Calculated properties

Q: What does RPBE//rev-vdW-DF2 give for the reaction Al(N(CH3)2)3* → Al(N(CH3)2)2* + N(CH3)2* on Al-terminated RuAl(100) precovered with 1.9 (EtCp) per nm² (1.61 nm² cell) (remark: the layer has a lower arrangement that the search missed; the layer rearranges into a higher form than its reference, and a lower one may exist; the search may have missed a lower arrangement of the layer)?
A: The energy of the transition state relative to the gas-phase reactant is 1.53 eV and the energy of the transition state less that on the clean surface, both relative to the gas is 2.04 eV.

Task: estimate the DFT (r2SCAN) result for a Ga atom (with a share of the trapped electrons; neighbours O at 1.85, 1.94, 2.01 and 2.19 Å; nearest metal Ga at 2.49 Å; 1.51 Å from the defect) at an O vacancy (charge 0; the missing O was bonded to 3 Ga; nearest metals Ga at 1.5 Å, Ga at 1.5 Å, Ga at 2.0 Å, Ga at 3.2 Å and Zn at 3.3 Å) in amorphous Ga-Zn mixed oxide with a molar Ga-to-Zn ratio of 5:1 (remark: not checked against measurements; a learned potential made the glass; with the core hole its sign may differ).
Answer: initial-state Ga 1s binding-energy shift (relative to its element's mean in the defect-free film) -0.32 eV and initial-state Ga 1s binding-energy shift (relative to the same atom without the defect) -0.45 eV